Computed values

Y2Pt4Zn3Ga in No. 115 | r2SCAN | 450 nm reflectance: 43 % | 550 nm reflectance: 58 % | 633 nm reflectance: 65 % | 650 nm reflectance: 65 %
AgScP2Se6 in P-31c | r2SCAN+rVV10 | avg. Bader charge (Ag): 0.37 e | avg. Bader charge (Sc): 1.78 e | avg. Bader charge (P): 0.42 e | avg. Bader charge (Se): -0.50 e
Ta6W in R-3 | r2SCAN | interband ε_2 at 3 eV: 16 | interband ε_2 at 5 eV: 15
Co2GaAl in Fm-3m | r2SCAN | total magnetic moment per atom: 0.00 μ_B/atom